DFT results

r²SCAN+rVV10 gives a vacuum-separated HfO2 (011) slab containing 12 cation planes and constructed from the non-centrosymmetric orthorhombic structure (space group Pca2_1) (polar axis c, with 3 H2O taken up on each face and 1 × (H⁺ taken off on the positive face and H⁺ added on the negative face) per 37 Å² cell) (remark: not checked against measurements) an effective coordination number (ECoN) of cation layer 7 from the positive polar face of 6.8, an effective coordination number (ECoN) of cation layer 8 from the positive polar face of 6.8, an effective coordination number (ECoN) of cation layer 9 from the positive polar face of 6.8, an effective coordination number (ECoN) of cation layer 10 from the positive polar face of 6.8, an effective coordination number (ECoN) of cation layer 11 from the positive polar face of 6.8 and an effective coordination number (ECoN) of cation layer 12 from the positive polar face of 6.3.
r²SCAN+rVV10 gives a free-standing (111) film of 10 cation layers cut from monoclinic (P21/c) Hf0.5Zr0.5O2 (Hf and Zr in alternate planes, bare) (remark: not checked against measurements) an effective coordination number (ECoN) of cation layer 7 from the higher-vacuum-level surface of 6.7, an effective coordination number (ECoN) of cation layer 8 from the higher-vacuum-level surface of 6.7, an effective coordination number (ECoN) of cation layer 9 from the higher-vacuum-level surface of 6.7 and an effective coordination number (ECoN) of cation layer 10 from the higher-vacuum-level surface of 5.6.
r²SCAN+rVV10 gives a vacuum-separated ZrO2 (011) slab containing 8 cation planes and constructed from the non-centrosymmetric orthorhombic structure (space group Pca2_1) (polar axis c, with 1 × (OH⁻ added on the positive face and H⁺ added on the negative face) per 38 Å² cell) (remark: not checked against measurements) an effective coordination number (ECoN) of cation layer 7 from the positive polar face of 6.8 and an effective coordination number (ECoN) of cation layer 8 from the positive polar face of 5.3.